{"compound": "a-InGaZnO4 cooled at a rate of 270 × 10¹² K/s", "system": "O atom (bonded to 1 Ga and 2 Zn; 3.80 Å from the defect) at an O vacancy holding two H (charge +2; as one H on metal and a hydroxyl; the missing O was bonded to 1 In, 1 Ga and 2 Zn; nearest metals Ga at 1.8 Å, Zn at 2.1 Å, In at 2.3 Å, Zn at 2.5 Å and Zn at 3.3 Å)", "method": "HSE06 on r2SCAN geometries", "remark": "such values missed their lab check; a learned potential made the glass", "¹⁷O quadrupolar coupling constant C_Q [MHz]": 4.46}